Task: estimate the HSE06 hybrid DFT result for substitutional Ti in c-Si (charge -1, spin 1/2, about D2d symmetry, nucleus: Si with 3 Si at 2.33 to 2.34 Å and 1 Ti at 2.50 Å, 2.5 Å from the atom with the most spin, mean of 4 alike) (remark: sensitive to the k-mesh; the isotropic part lacks core polarization).
Answer: ²⁹Si HFC Axx (principal value of smallest magnitude) 33.9 MHz, intermediate-magnitude principal value of the ²⁹Si hyperfine tensor 34.7 MHz and ²⁹Si HF tensor principal value Aii (largest in magnitude) 38.8 MHz